First-principles data

Formula  System  Method  Remark  ¹⁷O C_Q [MHz]
low-density a-InGaZnO4 (ρ = 5.53 g/cm³)  O atom (bonded to 2 In and 1 Ga; 3.38 Å from the defect) at an O vacancy holding one H (charge +1; as H on metal; the missing O was bonded to 3 In and 1 Zn; nearest metals In at 1.8 Å, In at 2.5 Å, In at 2.8 Å, In at 2.9 Å and Zn at 3.0 Å)  LAK on r2SCAN geometries  such values missed their lab check; a learned potential made the glass  5.34